Mn substituting for Al at the coincidence interface of RuAl(110) with Si-terminated 3C-SiC(111), areal solute density 1/1.64 nm⁻², commensurate 13:20 surface cells, θ = 16.1°, ε(SiC) = 0.8%, -1.3% by DFT (r2SCAN) (remark: not checked against measurements; an idealized interface, with no sites tried inside the SiC) => EFS^seg, bulk RuAl substitutional site to RuAl fracture surface (negative if bound) -0.08 eV
Ti on the Ru site at the coincidence interface between RuAl(110) and N-terminated TiN(111), areal solute density 1/1.64 nm⁻², commensurate 13:21 surface cells, θ = 11.3°, ε(TiN) = 1.7%, -1.2% by DFT (r2SCAN) (remark: not checked against measurements; an idealized interface, with no sites tried inside the TiN; the host has moments that may be an artifact) => FS segregation energy on the TiN side of the fracture with respect to substitutional solute in bulk RuAl (negative favors segregation) -3.39 eV
Al replacing Ru at the coincidence heterointerface of RuAl(110) and the Ta-terminated (0001) face of WC-prototype TaN, 1.51 nm² per antisite atom, 6:10 surface unit cells, rotation angle 24.7°, misfit strains of 1.6% and -0.5% taken up by TaN by DFT (r2SCAN) (remark: not checked against measurements; an idealized interface, with no sites tried inside the TaN; the host has moments that may be an artifact; the conductor would break within itself first) => surface segregation energy E_seg^surf relative to the antisite in bulk RuAl, antisite on the RuAl fracture surface (negative if bound) -1.04 eV